Relaxed structures from a DFT study of these cases:
- an O vacancy with added 2 F near the interface of orthorhombic Hf0.5Zr0.5O2(100) on amorphous SiO2
- an O vacancy near the interface of orthorhombic Hf0.5Zr0.5O2(100) on amorphous SiO2

They can include metastable forms and reference structures, such as a clean host or a free molecule. Learned potentials proposed many of the starting structures, and made any amorphous part.

A periodic cell (F2Hf25O173Si37Zr25), relaxed in r2SCAN:
262
Lattice="11.3069 0 0 0.0483 11.343 0 0 0 25.8547" pbc="T T T"
O 11.181 10.273 0.022
O 6.731 1.06 0.148
O 2.886 6.005 0.164
O 4.952 7.651 0.232
O 9.306 1.862 0.258
O 0.356 6.778 0.298
O 7.272 8.842 0.252
O 4.892 4.118 0.389
O 2.442 10.91 0.356
Zr 9.117 4.108 0.929
Zr 2.418 1.838 0.961
Hf 1.099 4.979 0.963
Hf 3.552 9.288 1.045
Zr 11.294 8.603 1.172
Hf 5.914 2.771 1.344
Zr 4.648 5.833 1.299
Zr 6.831 10.692 1.274
Hf 10.462 0.608 1.434
Hf 8.237 7.388 1.381
O 8.797 10.735 1.737
O 4.254 1.594 1.776
O 10.917 3.674 1.821
O 6.604 6.191 1.843
O 1.859 8.438 1.868
O 7.687 3.315 2.414
O 5.317 10.08 2.404
O 0.933 1.084 2.464
O 2.025 3.403 2.454
O 9.912 7.922 2.541
O 8.902 5.601 2.57
O 6.482 1.019 2.74
O 3.195 5.579 2.656
O 4.158 7.911 2.653
O 11.037 10.23 2.679
O 0.696 6.119 2.926
O 5.285 4.034 2.992
O 7.485 8.664 2.958
O 3.006 10.726 3.023
O 9.78 1.615 3.105
Zr 4.594 0.506 3.619
Zr 0.257 2.85 3.621
Zr 7.062 5.113 3.641
Zr 2.422 7.328 3.618
Zr 9.266 9.694 3.715
Hf 7.944 1.811 4.017
Hf 3.427 4.077 4.021
Hf 10.302 6.298 4.009
Hf 5.65 8.588 3.957
Hf 1.253 10.882 3.982
O 3.493 1.986 4.458
O 10.327 4.238 4.512
O 5.817 6.526 4.456
O 1.238 8.791 4.491
O 8.085 11.096 4.519
O 0.502 1.281 5.037
O 9.568 8.088 5.048
O 5.061 10.336 5.032
O 7.291 3.555 5.054
O 2.749 5.813 5.122
O 1.676 3.554 5.239
O 8.466 5.829 5.215
O 6.179 1.294 5.338
O 3.939 8.082 5.258
O 10.709 10.382 5.272
O 4.682 4.25 5.717
O 0.181 6.519 5.714
O 6.958 8.808 5.67
O 2.469 11.08 5.718
O 9.162 2.013 5.757
Zr 2.303 1.801 6.295
Zr 9.101 4.082 6.301
Zr 4.571 6.347 6.285
Zr 0.07 8.63 6.273
Zr 6.848 10.888 6.292
Hf 10.362 0.633 6.616
Hf 8.12 7.425 6.59
Hf 3.647 9.678 6.616
Hf 5.853 2.877 6.669
Hf 1.36 5.135 6.662
O 6.428 6.229 7.104
O 1.924 8.553 7.125
O 4.132 1.737 7.19
O 10.944 3.974 7.167
O 8.675 10.835 7.171
O 0.821 1.132 7.615
O 9.886 7.957 7.643
O 7.617 3.435 7.725
O 3.142 5.658 7.699
O 5.399 10.237 7.668
O 8.778 5.69 7.846
O 11.032 10.22 7.834
O 4.276 7.982 7.865
O 6.519 1.163 7.993
O 1.984 3.396 7.951
O 0.745 6.268 8.347
O 7.507 8.565 8.326
O 9.755 1.758 8.428
O 5.23 3.955 8.43
O 3.054 10.816 8.38
Zr 6.937 5.226 8.922
Zr 2.499 7.437 8.887
Zr 9.207 9.749 8.895
Zr 4.734 0.645 8.98
Zr 0.165 2.893 8.964
Hf 10.203 6.434 9.187
Hf 1.207 10.839 9.157
Hf 5.697 8.714 9.296
Hf 7.922 1.935 9.365
Hf 3.416 4.046 9.36
O 5.688 6.615 9.685
O 1.199 8.778 9.65
O 10.303 4.368 9.833
O 3.507 1.975 9.992
O 8.267 11.285 9.971
O 0.599 1.222 10.138
O 9.6 8.167 10.241
O 2.716 5.83 10.268
O 5.138 10.467 10.275
O 7.291 3.714 10.428
O 8.403 5.993 10.408
O 10.701 10.393 10.375
O 3.883 8.21 10.544
O 6.176 1.466 10.659
O 1.585 3.554 10.652
O 7.019 8.965 10.944
O 11.3 6.559 11.03
O 4.651 4.303 11.066
O 2.245 10.853 11.127
O 9.161 2.222 11.154
Zr 2.157 1.576 11.536
Zr 9.035 4.295 11.509
Zr 4.45 6.412 11.46
Zr 0.134 8.682 11.458
Hf 10.006 0.435 11.684
Zr 6.738 10.975 11.707
Hf 8.239 7.58 11.845
Hf 1.217 5.278 11.876
Hf 5.895 3.056 12.141
O 6.386 6.4 12.163
O 1.833 8.24 12.29
Hf 3.358 9.524 12.291
O 10.845 4.008 12.563
O 8.47 11.138 12.604
O 0.254 1.506 12.662
O 2.997 5.823 12.848
O 9.888 8.213 12.902
O 3.465 1.023 12.964
O 8.778 5.835 13.006
O 10.985 10.355 12.959
O 5.155 10.403 13.099
O 6.068 1.284 13.181
O 4.614 7.766 13.187
O 1.874 3.308 13.305
O 7.446 3.831 13.253
Si 0.262 2.894 13.472
O 7.288 8.326 13.533
O 4.523 3.451 13.603
Si 6.108 7.271 13.577
Si 4.766 0.511 13.804
O 0.789 5.888 13.796
Si 10.344 9.309 14.036
Si 7.813 5.182 14.159
O 2.701 9.898 14.15
Si 2.272 6.156 14.336
Si 3.152 3.546 14.408
O 6.494 6.06 14.63
O 0.318 8.748 14.832
O 11.031 2.708 14.944
O 2.885 4.925 15.2
O 2.554 7.478 15.191
Si 1.893 8.962 15.171
O 9.226 9.641 15.159
O 4.652 0.643 15.423
O 2.832 2.398 15.508
O 8.702 4.988 15.493
O 0.427 0.342 16.031
F 7.289 0.76 16.106
Si 11.112 1.804 16.287
Si 4.063 1.83 16.384
O 9.539 7.371 16.436
O 5.088 3.102 16.536
Si 9.258 8.961 16.649
Si 9.437 5.782 16.712
O 1.836 9.571 16.691
O 9.614 1.567 16.786
O 10.865 5.069 17.007
Si 8.095 1.506 17.233
Si 0.611 10.511 17.169
O 0.595 2.682 17.385
O 7.535 3.002 17.39
O 10.51 9.697 17.404
O 7.854 9.162 17.481
Si 6.059 3.538 17.761
O 3.614 1.434 17.897
Si 11.281 3.972 18.125
O 6.143 5.114 18.125
O 8.681 5.574 18.105
O 0.955 11.31 18.535
O 7.884 0.676 18.582
Si 7.14 8.906 18.948
F 10.045 3.45 18.965
Si 7.371 5.779 18.988
O 5.541 2.73 19.058
O 1.025 4.551 19.171
O 5.538 9.149 19.245
O 7.276 7.346 19.277
Si 4.203 1.876 19.361
O 1.464 7.077 19.72
Si 8.435 0.026 19.948
O 10.026 0.063 19.98
O 7.94 9.844 20.007
Si 0.316 11.034 19.993
O 4.629 0.549 20.151
O 0.52 9.463 20.228
Si 1.362 5.586 20.337
O 3.277 2.726 20.41
O 7.52 5.045 20.409
O 3.127 8.96 20.509
Si 1.616 8.385 20.665
Si 4.746 8.909 20.665
O 2.788 5.221 20.977
O 0.968 0.557 21.147
O 7.929 0.901 21.189
O 5.164 4.294 21.244
O 5.18 7.513 21.369
Si 3.626 3.944 21.463
O 0.29 5.597 21.565
Si 4.688 0.232 21.742
Si 6.66 4.621 21.703
O 5.18 10.031 21.76
O 1.157 7.985 22.171
O 7.35 3.293 22.294
O 3.254 0.434 22.401
Si 7.262 1.692 22.401
O 5.725 1.201 22.516
Si 1.684 0.706 22.573
O 6.547 5.809 22.801
Si 0.511 6.627 22.812
Si 5.487 7.035 22.89
O 3.402 3.697 23.054
O 1.406 2.179 23.18
O 4.127 6.654 23.662
O 10.443 6.735 23.652
O 1.202 10.956 23.66
O 8.085 1.351 23.761
O 1.65 6.167 23.849
O 6.19 8.226 23.754
Si 2.534 2.874 24.154
Si 2.849 6.924 24.657
O 3.325 1.741 24.976
O 2.675 8.458 25.142
Si 10.211 6.431 25.249
Si 7.928 1.884 25.259
Si 5.888 8.678 25.256
Si 1.131 11.109 25.253
O 1.893 3.591 25.515
O 10.701 4.788 25.521
O 7.446 3.391 25.613
O 5.211 10.103 25.632
O 0.593 1.232 25.79
O 8.654 5.889 25.796
O 9.694 7.977 25.83

A periodic cell (F2Hf25O173Si37Zr25), relaxed in r2SCAN:
262
Lattice="11.3069 0 0 0.0483 11.343 0 0 0 25.8547" pbc="T T T"
O 9.677 8.008 0.034
O 11.185 10.28 0.041
O 6.726 1.071 0.141
O 2.869 6.01 0.175
O 4.94 7.644 0.228
O 9.3 1.877 0.254
O 0.332 6.789 0.337
O 7.257 8.836 0.254
O 4.873 4.117 0.398
O 2.447 10.925 0.365
Zr 2.423 1.852 0.943
Zr 9.106 4.126 0.937
Hf 1.085 4.974 0.936
Hf 3.556 9.3 1.051
Zr 11.292 8.62 1.206
Zr 4.645 5.837 1.301
Zr 6.832 10.698 1.258
Hf 10.458 0.622 1.432
Hf 5.912 2.779 1.353
Hf 8.227 7.407 1.416
O 8.795 10.744 1.735
O 4.252 1.596 1.768
O 10.911 3.683 1.813
O 6.594 6.199 1.859
O 1.864 8.452 1.878
O 7.69 3.326 2.42
O 2.027 3.424 2.43
O 5.32 10.092 2.393
O 0.938 1.098 2.457
O 8.898 5.614 2.583
O 9.914 7.933 2.576
O 6.486 1.029 2.735
O 3.218 5.594 2.678
O 4.161 7.927 2.657
O 11.033 10.249 2.691
O 0.705 6.124 2.939
O 5.29 4.029 3
O 7.484 8.682 2.97
O 3.011 10.732 3.029
O 9.784 1.627 3.104
Zr 4.599 0.516 3.615
Zr 0.265 2.862 3.613
Zr 2.424 7.336 3.623
Zr 7.061 5.122 3.653
Zr 9.27 9.706 3.731
Hf 7.947 1.821 4.018
Hf 3.432 4.086 4.026
Hf 10.311 6.307 4.018
Hf 5.648 8.6 3.961
Hf 1.258 10.895 3.983
O 3.491 1.992 4.451
O 10.332 4.243 4.511
O 5.823 6.539 4.465
O 1.24 8.803 4.495
O 8.089 11.111 4.523
O 0.507 1.294 5.035
O 5.065 10.347 5.029
O 7.297 3.563 5.061
O 2.753 5.824 5.133
O 9.571 8.102 5.065
O 1.681 3.565 5.234
O 8.473 5.837 5.222
O 6.18 1.305 5.333
O 3.943 8.092 5.263
O 10.715 10.394 5.277
O 4.688 4.259 5.716
O 0.185 6.528 5.722
O 6.962 8.819 5.675
O 2.472 11.089 5.722
O 9.166 2.021 5.759
Zr 2.308 1.811 6.293
Zr 9.112 4.09 6.303
Zr 4.577 6.357 6.289
Zr 0.078 8.641 6.278
Zr 6.854 10.9 6.293
Hf 10.369 0.644 6.618
Hf 8.126 7.436 6.594
Hf 3.652 9.689 6.618
Hf 5.863 2.887 6.667
Hf 1.37 5.144 6.666
O 6.435 6.237 7.108
O 1.932 8.562 7.129
O 4.14 1.747 7.187
O 10.954 3.98 7.168
O 8.684 10.842 7.171
O 0.83 1.141 7.614
O 9.895 7.966 7.649
O 7.63 3.442 7.727
O 3.153 5.665 7.702
O 5.404 10.246 7.664
O 8.787 5.699 7.849
O 11.041 10.229 7.836
O 1.996 3.404 7.948
O 4.283 7.991 7.871
O 6.531 1.171 7.984
O 0.756 6.277 8.349
O 7.515 8.575 8.329
O 9.768 1.762 8.43
O 5.243 3.961 8.427
O 3.063 10.825 8.383
Zr 6.948 5.234 8.922
Zr 2.509 7.445 8.893
Zr 9.219 9.754 8.895
Zr 4.746 0.656 8.975
Zr 0.18 2.898 8.964
Hf 10.213 6.443 9.188
Hf 1.218 10.845 9.159
Hf 5.705 8.722 9.297
Hf 7.934 1.942 9.36
Hf 3.43 4.053 9.36
O 5.703 6.627 9.688
O 1.21 8.786 9.654
O 10.32 4.375 9.833
O 3.521 1.978 9.997
O 8.271 11.288 9.967
O 0.617 1.229 10.14
O 9.607 8.175 10.243
O 2.732 5.836 10.262
O 5.156 10.479 10.265
O 7.308 3.721 10.426
O 8.417 5.996 10.41
O 10.71 10.402 10.377
O 6.189 1.477 10.642
O 1.603 3.557 10.647
O 3.897 8.221 10.559
O 11.315 6.57 11.026
O 7.023 8.963 10.951
O 4.672 4.311 11.057
O 2.255 10.854 11.136
O 9.169 2.222 11.153
Zr 2.173 1.577 11.539
Zr 9.052 4.299 11.51
Zr 4.469 6.419 11.462
Zr 0.142 8.691 11.46
Hf 10.015 0.438 11.69
Zr 6.754 10.978 11.69
Hf 8.246 7.578 11.848
Hf 1.226 5.28 11.862
Hf 5.928 3.066 12.124
O 6.402 6.381 12.172
O 1.837 8.253 12.304
Hf 3.362 9.532 12.313
O 10.864 4.005 12.549
O 8.48 11.129 12.602
O 0.265 1.501 12.665
O 2.998 5.843 12.821
O 9.899 8.209 12.897
O 3.478 1.001 12.974
O 8.806 5.832 13.009
O 10.991 10.353 12.964
O 5.179 10.398 13.098
O 6.096 1.283 13.153
O 4.634 7.746 13.211
O 1.887 3.293 13.296
O 7.483 3.824 13.257
Si 0.271 2.893 13.467
O 7.304 8.306 13.541
O 4.542 3.43 13.573
Si 6.129 7.245 13.592
Si 4.8 0.513 13.789
O 0.802 5.877 13.786
Si 10.343 9.304 14.035
Si 7.862 5.168 14.177
O 2.708 9.892 14.177
Si 2.285 6.162 14.319
Si 3.176 3.532 14.384
O 6.537 6.037 14.643
O 0.309 8.743 14.842
O 11.016 2.727 14.933
O 2.93 4.925 15.143
O 9.207 9.621 15.143
O 2.539 7.473 15.203
Si 1.882 8.961 15.191
O 4.747 0.666 15.413
O 2.86 2.382 15.489
O 8.768 4.982 15.504
O 0.408 0.378 16.029
Si 11.086 1.84 16.29
Si 4.1 1.832 16.366
O 5.083 3.133 16.512
O 9.473 7.37 16.509
Si 9.221 8.972 16.645
Si 9.529 5.768 16.72
O 1.802 9.594 16.702
O 9.582 1.56 16.778
O 11.054 5.225 16.838
Si 0.569 10.539 17.162
O 7.507 2.945 17.33
O 0.557 2.743 17.368
O 7.804 9.2 17.445
O 10.475 9.714 17.386
F 2.186 4.725 17.636
Si 6.068 3.542 17.724
Si 0.676 4.294 17.777
O 3.672 1.401 17.873
Si 8.586 1.96 17.96
O 6.244 5.117 18.052
O 8.844 5.39 18.134
O 0.814 0.012 18.533
O 7.906 0.66 18.619
Si 7.487 5.708 18.946
Si 7.114 8.83 18.894
O 5.553 2.765 19.045
F 9.391 2.698 19.103
O 7.438 7.288 19.169
O 5.5 8.953 19.175
Si 4.257 1.843 19.339
O 0.348 4.452 19.345
O 1.214 6.916 19.724
O 7.811 9.783 20.006
Si 0.273 10.967 19.989
O 10.011 11.218 20.046
Si 8.424 11.271 19.992
O 4.729 0.526 20.125
O 0.565 9.402 20.116
O 3.288 2.638 20.381
O 7.48 5.007 20.394
Si 1.027 5.449 20.4
O 3.094 8.684 20.383
Si 1.548 8.243 20.591
Si 4.699 8.739 20.592
O 2.494 5.023 20.898
O 5.013 4.442 21.134
O 0.885 0.488 21.163
O 7.897 0.811 21.235
Si 3.525 3.912 21.396
O 5.205 7.402 21.353
Si 6.533 4.594 21.637
Si 4.659 0.122 21.7
O 0.102 5.564 21.72
O 5.054 9.9 21.669
O 1.105 7.956 22.13
O 7.101 3.196 22.189
O 3.21 0.37 22.306
Si 7.177 1.612 22.407
Si 1.655 0.662 22.555
O 5.699 0.988 22.582
O 6.495 5.717 22.812
Si 0.446 6.658 22.866
Si 5.471 6.976 22.896
O 3.39 3.671 23.003
O 1.402 2.147 23.147
O 4.09 6.648 23.659
O 10.401 6.846 23.718
O 1.207 10.933 23.676
O 8.067 1.413 23.752
O 6.183 8.173 23.752
O 1.607 6.201 23.879
Si 2.522 2.861 24.117
Si 2.83 6.936 24.671
O 3.317 1.739 24.95
O 2.667 8.471 25.153
Si 5.881 8.662 25.247
Si 7.919 1.909 25.259
Si 10.184 6.468 25.29
Si 1.134 11.11 25.264
O 1.879 3.596 25.471
O 10.68 4.812 25.512
O 7.435 3.413 25.628
O 5.208 10.093 25.612
O 0.593 1.238 25.784
O 8.636 5.915 25.822

A periodic cell (F2Hf25O173Si37Zr25, charge +1, net moment 1 μB), relaxed in r2SCAN:
262
Lattice="11.3069 0 0 0.0483 11.343 0 0 0 25.8547" pbc="T T T"
O 9.679 8.022 0.034
O 11.184 10.277 0.044
O 6.738 1.09 0.139
O 2.826 6.001 0.071
O 4.721 7.772 0.232
O 9.305 1.896 0.258
O 0.333 6.783 0.314
O 7.165 8.818 0.276
O 2.451 10.87 0.33
O 4.865 4.177 0.411
Zr 9.096 4.141 0.943
Zr 2.434 1.864 0.958
Hf 1.057 4.964 0.958
Zr 11.321 8.611 1.204
Hf 5.908 2.82 1.349
Zr 4.619 5.926 1.261
Zr 6.868 10.738 1.264
Hf 10.475 0.63 1.428
Hf 8.224 7.429 1.414
Hf 3.65 9.538 1.351
O 1.957 8.45 1.75
O 8.813 10.745 1.714
O 4.269 1.597 1.782
O 10.906 3.696 1.829
O 6.556 6.249 1.839
O 7.693 3.349 2.42
O 2.025 3.438 2.44
O 0.964 1.1 2.465
O 5.38 10.14 2.47
O 3.209 5.617 2.618
O 8.877 5.644 2.583
O 9.931 7.947 2.571
O 6.516 1.065 2.73
O 4.187 7.968 2.744
O 11.056 10.257 2.684
O 0.707 6.163 2.915
O 5.299 4.026 3.017
O 7.511 8.687 2.992
O 3.049 10.737 3.016
O 9.8 1.629 3.102
Zr 0.272 2.875 3.631
Zr 2.429 7.339 3.636
Zr 4.684 0.585 3.684
Zr 7.058 5.138 3.656
Zr 9.29 9.717 3.737
Hf 7.977 1.847 4.023
Hf 3.442 4.108 4.011
Hf 10.308 6.328 4.02
Hf 5.697 8.607 4.028
Hf 1.259 10.922 4.002
O 3.499 2.016 4.446
O 10.344 4.263 4.506
O 5.849 6.552 4.485
O 1.264 8.821 4.453
O 8.099 11.127 4.518
O 0.516 1.312 5.04
O 7.311 3.585 5.061
O 2.775 5.84 5.101
O 9.586 8.12 5.067
O 5.077 10.371 5.056
O 1.695 3.582 5.232
O 8.492 5.853 5.226
O 6.176 1.327 5.311
O 3.973 8.102 5.307
O 10.751 10.409 5.27
O 4.691 4.271 5.712
O 0.216 6.551 5.699
O 6.987 8.842 5.704
O 2.492 11.104 5.707
O 9.179 2.034 5.759
Zr 2.322 1.831 6.307
Zr 9.12 4.108 6.315
Zr 4.592 6.364 6.314
Zr 0.094 8.653 6.286
Zr 6.872 10.927 6.315
Hf 10.38 0.657 6.634
Hf 8.146 7.444 6.615
Hf 3.667 9.705 6.638
Hf 5.87 2.913 6.676
Hf 1.376 5.157 6.666
O 6.452 6.249 7.115
O 1.941 8.578 7.122
O 4.157 1.755 7.182
O 10.968 3.995 7.164
O 8.703 10.847 7.168
O 0.847 1.149 7.612
O 9.921 7.972 7.648
O 7.642 3.456 7.727
O 3.155 5.679 7.69
O 5.43 10.254 7.677
O 11.054 10.241 7.837
O 2.01 3.414 7.945
O 8.802 5.711 7.856
O 4.29 8.004 7.891
O 6.55 1.183 7.967
O 0.765 6.285 8.342
O 7.537 8.574 8.342
O 9.784 1.773 8.423
O 5.251 3.976 8.419
O 3.079 10.84 8.383
Zr 6.965 5.243 8.938
Zr 2.52 7.452 8.905
Zr 9.235 9.758 8.908
Zr 4.769 0.663 8.985
Zr 0.198 2.907 8.972
Hf 10.23 6.448 9.203
Hf 1.234 10.849 9.166
Hf 5.72 8.727 9.312
Hf 7.952 1.947 9.365
Hf 3.442 4.055 9.372
O 5.717 6.632 9.691
O 1.219 8.79 9.652
O 10.336 4.38 9.837
O 3.537 1.984 9.998
O 8.282 11.291 9.959
O 0.633 1.236 10.134
O 9.622 8.18 10.248
O 2.744 5.84 10.258
O 5.164 10.486 10.273
O 7.323 3.724 10.423
O 8.432 5.999 10.419
O 10.725 10.407 10.381
O 6.203 1.48 10.632
O 1.619 3.56 10.646
O 3.911 8.227 10.564
O 11.332 6.573 11.029
O 7.037 8.967 10.958
O 9.183 2.222 11.149
O 4.689 4.317 11.051
O 2.26 10.854 11.134
Zr 2.188 1.573 11.545
Zr 9.062 4.301 11.521
Zr 4.48 6.426 11.468
Zr 0.158 8.696 11.471
Hf 10.03 0.438 11.697
Zr 6.765 10.979 11.698
Hf 1.236 5.278 11.871
Hf 8.259 7.581 11.863
Hf 5.937 3.065 12.124
O 6.412 6.39 12.173
O 1.855 8.255 12.302
Hf 3.376 9.54 12.328
O 10.873 3.999 12.555
O 8.493 11.129 12.601
O 0.283 1.496 12.655
O 3.011 5.838 12.819
O 9.915 8.21 12.904
O 3.49 0.975 12.972
O 8.813 5.83 13.017
O 11.005 10.353 12.971
O 6.105 1.281 13.146
O 5.203 10.391 13.107
O 7.489 3.824 13.249
O 4.643 7.75 13.212
O 1.896 3.285 13.298
Si 0.28 2.882 13.47
O 4.545 3.416 13.559
Si 6.136 7.248 13.598
O 7.316 8.305 13.551
Si 4.817 0.507 13.795
O 0.818 5.871 13.79
Si 10.362 9.303 14.046
Si 7.861 5.164 14.179
O 2.723 9.887 14.187
Si 2.303 6.153 14.321
Si 3.187 3.521 14.384
O 6.535 6.032 14.641
O 0.33 8.734 14.842
O 11.014 2.68 14.925
O 2.951 4.916 15.139
O 2.563 7.463 15.201
Si 1.902 8.948 15.199
O 9.23 9.627 15.153
O 4.765 0.664 15.417
O 2.872 2.37 15.485
O 8.758 4.965 15.507
O 0.415 0.342 16.067
Si 11.086 1.806 16.291
Si 4.115 1.831 16.367
O 5.094 3.135 16.5
O 9.47 7.359 16.488
Si 9.232 8.961 16.649
Si 9.531 5.759 16.71
O 1.824 9.563 16.714
O 9.582 1.543 16.785
O 11.055 5.205 16.798
Si 0.588 10.495 17.189
O 0.575 2.719 17.346
O 7.514 2.949 17.331
O 7.817 9.204 17.446
O 10.495 9.669 17.407
F 2.193 4.716 17.602
Si 6.076 3.56 17.71
Si 0.685 4.276 17.729
O 3.687 1.411 17.877
Si 8.587 1.96 17.963
O 6.257 5.138 18.017
O 8.858 5.401 18.137
O 7.894 0.669 18.626
O 0.902 11.26 18.583
Si 7.489 5.721 18.93
Si 7.115 8.841 18.889
O 5.547 2.813 19.045
F 9.399 2.696 19.102
O 7.432 7.298 19.168
O 5.496 8.975 19.156
Si 4.266 1.873 19.339
O 0.343 4.436 19.29
O 1.21 6.917 19.712
O 7.795 9.792 20.012
Si 0.266 10.939 20.034
O 10.006 11.207 20.031
Si 8.418 11.277 19.995
O 4.752 0.567 20.135
O 0.539 9.383 20.297
O 3.287 2.662 20.378
O 7.454 5.009 20.375
Si 0.974 5.44 20.354
O 3.089 8.677 20.382
Si 1.56 8.207 20.631
Si 4.697 8.763 20.57
O 2.401 5.001 20.959
O 4.967 4.511 21.148
O 0.858 0.519 21.178
O 7.904 0.823 21.241
O 5.225 7.435 21.332
Si 3.496 3.926 21.406
Si 6.507 4.615 21.618
O 11.251 5.567 21.599
Si 4.658 0.144 21.7
O 5.031 9.918 21.658
O 7.045 3.207 22.172
O 1.205 7.806 22.18
O 3.205 0.399 22.302
Si 7.17 1.627 22.403
Si 1.648 0.673 22.556
O 5.707 0.973 22.608
O 6.512 5.75 22.796
Si 0.388 6.53 22.811
Si 5.463 6.983 22.863
O 3.403 3.647 23.017
O 1.391 2.145 23.181
O 4.051 6.548 23.539
O 8.074 1.459 23.746
O 1.53 5.84 23.738
O 10.402 6.821 23.715
O 1.217 10.925 23.674
O 6.043 8.192 23.797
Si 2.524 2.853 24.133
Si 2.73 6.656 24.452
O 2.319 8.233 24.807
O 3.326 1.738 24.974
Si 7.927 1.934 25.256
Si 10.175 6.472 25.292
Si 5.765 8.713 25.289
Si 1.131 11.104 25.26
O 1.888 3.583 25.506
O 10.665 4.81 25.527
O 7.428 3.433 25.636
O 5.167 10.171 25.703
O 0.609 1.232 25.796
O 8.628 5.929 25.825
